First-principles data

Q: What does r²SCAN+rVV10 give for the reaction Al(CH3)2* → AlCH3* + CH3* (decomposition of an adsorbed fragment; the group's CH3 moves to a surface Si atom that is three or more bonds from its site, and its Al atom bonds to a surface Si atom that is two bonds from its site) at the two atoms of one dimer (Si-Al(CH3)2 and Si-CH3) on otherwise clean Si0.5Ge0.5(001)-2×1 with its in-plane lattice constant fixed to that of Si (strain −2.0%) (A = 2.36 nm² per surface cell) (remark: one random arrangement of the alloy; the surface rearranged as it relaxed)?
A: The TS distance between the C and Si atoms that become bonded is 2.44 Å, the TS distance between the Al and Si atoms that become bonded is 2.93 Å, the d(Al–C) at the TS (bond cleaved) is 2.15 Å and the lower bound on the magnitude of the imaginary frequency at the transition state is 277 cm^-1.